First-principles data

r2SCAN gives NbPd6Cu (Amm2) a density of states within about 0.4 eV of the Fermi level of 0.694 states/eV per atom and an energy relative to the P4/mmm order of 6.323 meV/atom.

LDA gives Nb3TaTi4 (P4/mmm) (on the lattice of Nb3TaMo4) a density of states within about 0.2 eV of the Fermi level of 1.850 states/eV per atom.

PBEsol gives NaAlSSe (R3m, no. 160) a volume of 19.3 Å³ per atom.

PBEsol predicts that InAl<sub>3</sub>BP<sub>5</sub> (R3m, no. 160) has an onset of strong absorption (10 per μm) of 2.776 eV, a reflectance at 589 nm of 32.71 %, a refractive index at 589 nm of 3.667, an extinction coefficient at 589 nm of 0.137, a refractive index at 193 nm of 1.322 and an extinction coefficient at 193 nm of 2.765.

LDA predicts that Zr<sub>2</sub>IrNi<sub>3</sub>Si<sub>4</sub> (P-4m2, no. 115) (+0.5% biaxial strain parallel to (001)) has a density of states within about 0.2 eV of the Fermi level of 0.396 states/eV per atom.

PBEsol+DMFT gives NiZn<sub>7</sub> (Fm-3m, no. 225) a largest lasting moment of a d shell in the paramagnet of 0.030 μB, a largest instantaneous moment of a d shell of 0.887 μB and a mass enhancement of the quasiparticles of 1.061.

r2SCAN gives IrNiSi (P4/nmm, no. 129) a lattice constant a of 3.512 Å, a lattice constant c of 5.980 Å, a density of 12.56 g/cm³, a mean distance to the nearest neighbour of 2.330 Å, a shortest distance from Ni to its first shell of neighbours of 2.322 Å and a longest distance from Ni to its first shell of neighbours of 2.748 Å.

r2SCAN gives Ta<sub>2</sub>CoAl<sub>4</sub> (Cm, no. 8) a density of states within about 0.2 eV of the Fermi level of 0.379 states/eV per atom, a spin polarisation near the Fermi level of -5.63 % and a largest spin moment on one atom of 1.462 μB.

HSE06 gives Sc<sub>4</sub>STe<sub>5</sub> (C2/m, no. 12) a computed band gap of 0.00 eV.

PET-OMAD-S (machine-learned potential) predicts that Hf<sub>5</sub>Pd (Cmmm, no. 65) (uniaxially strained by +0.5% along [100]) has an energy relative to the unstrained cell of 0.158 meV/atom and a uniaxial stress, positive in tension of 0.516 GPa.

MS-PBEl gives In<sub>2</sub>Ga<sub>3</sub>P<sub>4</sub>Sb (R3m, no. 160) (remark: doubtful: the cell isn't fully relaxed) a formation energy of -0.22 eV per atom.

HSE06 gives Cs<sub>6</sub>TeSO<sub>8</sub>F<sub>2</sub> (F-43m, no. 216) (remark: doubtful) a hole mass (harmonic mean over directions) of 4.253 m_e.

PBEsol gives FeCo3 (Pm-3m) (on the lattice of TiCo3) (remark: doubtful) a net magnetic moment of 1.89 μB per atom.

PET-MAD-S 1.6 (machine-learned potential) gives MgSiB<sub>4</sub> (P6/mmm, no. 191) a formation energy of 0.18 eV per atom.

PBEsol predicts that MgSnF6 (R-3) (remark: doubtful: two programs disagree under PBEsol) has a Poisson's ratio (Hill average) of -0.001.

r²SCAN+rVV10 gives MgZr2Mo (P4/mmm) (+1.5% uniaxial strain along [001]) a density of states within about 0.2 eV of the Fermi level of 0.905 states/eV per atom, a mean Fermi velocity of 3.293 10⁵ m/s, an energy relative to the unstrained cell of 0.745 meV/atom and a uniaxial stress, positive in tension of 0.775 GPa.

HISS+SOC gives LiLu<sub>2</sub>NbO<sub>6</sub> (P2<sub>1</sub>/c, no. 14) a mean electron effective mass of 1.30 electron masses.

PBEsol predicts that CoRh<sub>3</sub>Sb<sub>4</sub>S<sub>4</sub> (R3, no. 146) has a formation energy of -0.60 eV per atom.

r2SCAN predicts that WAs (P4/nmm, no. 129) has a bulk modulus of 190 GPa.

PBEsol predicts that Eu<sub>4</sub>Sb<sub>2</sub>O (I4/mmm, no. 139) (+2.4% biaxial strain parallel to (001)) has a volume of 27.7 Å³ per atom.

MACE-MPA-0 (machine-learned potential) gives Pb3SnCd2Se6 (P-3m1) a volume of 27.4 Å³ per atom.

r2SCAN predicts that Ti<sub>3</sub>Sn (Cmcm, no. 63) has a computed band gap of 0.00 eV.

r²SCAN+D3(BJ) gives Sn<sub>2</sub>PtS<sub>6</sub> (P-3m1, no. 164) a volume of 21.5 Å³ per atom.

HSE06 predicts that FeBi<sub>2</sub>F<sub>8</sub> (C2/m, no. 12) (+0.5% biaxial strain parallel to (001)) has a computed band gap of 3.17 eV.

r2SCAN gives SnC (tin carbide) (P6<sub>3</sub>mc, no. 186) (uniaxial [11-20] strain of +1.6%, laterally clamped) a hole mass (harmonic mean over directions) of 0.219 m_e, an energy relative to the unstrained cell of 3.281 meV/atom and a uniaxial stress, positive in tension of 4.205 GPa.

r2SCAN predicts that TiWNiAl<sub>5</sub> (P2, no. 3) (uniaxially strained by -1.5% along [010]) has a density of states within about 0.2 eV of the Fermi level of 0.546 states/eV per atom, an energy relative to the unstrained cell of 3.280 meV/atom and a uniaxial stress, positive in tension of -4.836 GPa.

HSE06 gives La<sub>2</sub>Co<sub>2</sub>Ga (R-3m, no. 166) (keeping the La<sub>2</sub>Co<sub>2</sub>Si lattice) a density of states within about 0.2 eV of the Fermi level of 0.840 states/eV per atom.

MS-PBEl predicts that Fe<sub>2</sub>MnPd (Fm-3m, no. 225) (under an applied pressure of 15 GPa) has a volume of 11.8 Å³ per atom.

MACE-MPA-0 (machine-learned potential) gives Zr<sub>2</sub>CoAu<sub>3</sub> (P4mm, no. 99) (remark: without LO-TO splitting) a highest zone-center phonon frequency of 194 cm⁻¹.

PET-MAD-S 1.6+D3(BJ) (machine-learned potential) gives 21R-silicon carbide (R3m, no. 160) ([1-100], [11-20] shear strain component = +4.5%) an energy relative to the unstrained cell of 11.18 meV/atom and a shear stress of 7.887 GPa.

MACE-MPA-0 (machine-learned potential) gives BaIrRhO<sub>6</sub> (P-31c, no. 163) a transverse speed of sound in a polycrystal of 2.114 km/s and an elastic Debye temperature of 282.0 K.

SevenNet-l3i5 (machine-learned potential) predicts that Al<sub>5</sub>Sb<sub>3</sub>Se<sub>3</sub> (Pmm2, no. 25) (uniaxially strained by +0.8% along [010]) has a volume of 29.5 Å³ per atom.